Crystal	Space group	Theory	Volume per atom [Å^3/atom]
NaLiTlMgSbSe4	R3m	r2SCAN+rVV10	25.0
ordered BeTe$_{0.25}$Se$_{0.75}$	Pmn2$_1$	r²SCAN	18.5
Ge1 Ir2 Ru1 Si1 Ti2	I2$_1$2$_1$2$_1$	r²SCAN	15.0
Hf15 O48 Sr16 Te1	P1	r2SCAN0	13.6
Na3YBr6	P21/c	r²SCAN	29.6
DyRu2Ge2	I4/mmm	r²SCAN	17.6
Pd$_7$PtIn$_2$Al$_2$ intermetallic	Pm	r2SCAN+rVV10	15.3
Cu1 F20 In4 Sb1	P$\bar{1}$	HSE06+D3	14.7